1. Ca2Rh2Cu [Immm]: DFT-r2SCAN modulus of rigidity 34.3 GPa, Young's modulus of elasticity 90.6 GPa, Poisson's coefficient ν 0.32, crystal density 5.86 g cm⁻³, hydrostatic bulk modulus 79.3 GPa, universal elastic anisotropy index 0.72
2. CaZnO2 [Pnma]: DFT-r2SCAN first-order pressure coefficient of the electronic gap -14.9 meV/GPa, calculated band gap volume deformation potential 1.58 eV, calculated logarithmic volume derivative of the minimum direct bandgap 0.78 eV, hydrostatic bulk modulus 106 GPa
3. K4Ho3BiTe8 [R-3m]: r2SCAN+rVV10 (remark: 4f levels left out) energy above the ground-state hull 3 meV per atom, crystal density 5.58 g cm⁻³, ΔE_f with SOC -1.389 eV per atom
4. HfTi4Se10 [P-3m1]: r2SCAN+rVV10 imaginary part of the dielectric constant due to interband transitions at 3 eV 6.8, imaginary part of the dielectric constant due to interband transitions at 5 eV 6.9
5. Na3NiSc2O6 [C2/m]: DFT-HSE06 calculated minimum vertical gap between the valence and conduction bands 2.17 eV
6. Hf3Ni2CuZn3 [P-62m]: DFT-r2SCAN modulus of rigidity 64.8 GPa, Young's modulus of elasticity 170 GPa, Poisson's coefficient ν 0.31, crystal density 11.1 g cm⁻³, hydrostatic bulk modulus 149 GPa, universal elastic anisotropy index 0.82
7. Ba2Au4Zn3Bi [P-4m2]: DFT-r2SCAN average Bader volume of Ba 26.2 Å³, average Bader volume of Au 27.8 Å³, average Bader volume of Zn 16.5 Å³, average Bader volume of Bi 28.5 Å³
8. Ni5Zn2Sb [I4/mmm]: DFT-r2SCAN modulus of rigidity 70.2 GPa, Young's modulus of elasticity 186 GPa, Poisson's coefficient ν 0.33, crystal density 9.38 g cm⁻³, hydrostatic bulk modulus 177 GPa, universal elastic anisotropy index 0.81
9. TlRu(HF2)F4 [P1]: DFT-r2SCAN E_f -1.93 eV per atom
10. TiV5Ga2 [P-4m2]: DFT-r2SCAN Re ε_r at 633 nm wavelength 5.7, imaginary permittivity ε″ at 633 nm 26
11. SrPa2N4 [Cmcm]: DFT-r2SCAN electric field gradient (EFG) V_zz at strontium nuclei 2.27 ×10²¹ V/m², η_Q(Sr) 0.48, Sr quadrupolar coupling constant C_Q (absolute value) 16.8 MHz, frequency of the uppermost Sr NQR line 2.74 MHz, electric field gradient (EFG) V_zz at protactinium nuclei 47.2 ×10²¹ V/m², η_Q(Pa) 0.33
12. Y6C2I7 [C2/m]: r2SCAN+rVV10 worst-axis ρ_0λ 649 ×10⁻¹⁶ Ω m², transport spin polarization P_t -55 %